Computed values

* hexagonal AgCeCu2 in No. 194: DFT (PBEsol) formation energy -0.04 eV atom⁻¹
* tetragonal Np2Rh2Sn in No. 127: PET-OMat-S (machine-learned potential) bulk modulus B 115 GPa
* orthorhombic ZrTi3Ge2 in No. 42: DFT (r2SCAN) unit-cell parameter a 5.166 angstrom, lattice parameter b 9.053 angstrom, lattice constant c 8.815 angstrom, mass density 6.124 g cm⁻³, mean distance to the closest neighbouring atom 2.662 angstrom, minimum distance from Ge to its nearest neighbors 2.583 angstrom
* cubic Ti2Fe in No. 227: DFT (r2SCAN) average DOS within approximately ±0.4 eV of the Fermi level 1.003 states/eV per atom
* monoclinic Nb2Te9 in No. 15: r²SCAN+D3(BJ) average of the 9 shortest interatomic distances from the Nb site 2.904 angstrom
* RuCu3Ti5 in I-4m2: PET-OMat-S (machine-learned potential) lowest zone-centre optic mode frequency (negative when imaginary) -74.27 cm-1
* Nb2Co in P-3m1: DFT (PBEsol) average DOS within approximately ±0.2 eV of the Fermi level 0.898 states/eV per atom, spin polarisation near the Fermi level 29.73 %, maximum local spin moment 0.961 μ_B
* monoclinic As4Te5 in No. 11: HSE12s calculated E_g^dir 1.503 eV
* triclinic C10H4Cl5NO2S in No. 2, -3% strain along the [001] axis, no transverse cell relaxation: r²SCAN+D3(BJ) (remark: without LO-TO splitting) maximum zone-center phonon frequency (no LO-TO splitting) 3208 cm-1
* tetragonal NbAg in No. 129: SCAN formation energy 0.23 eV atom⁻¹
* Zn3STe2 in P1: DFT (PBEsol) volume per atom 22.4 A^3/atom
* Ir3RuS8 in R-3: SevenNet-0 (machine-learned potential) volume per atom 15.6 A^3/atom